Simulation summary

Within TASK, a Si vacancy with added 2 H near the interface of SiO2 on the polar faces of 4H-SiC (3.2 Å deep in 4H-SiC, interface 1, Si-face (0001) 4H-SiC/SiO2) (remark: one site in one model; the same calculation in HSE06 missed its lab check) is found to have a -1/-2 CTL referenced to the 4H-SiC VBM of 1.68 eV.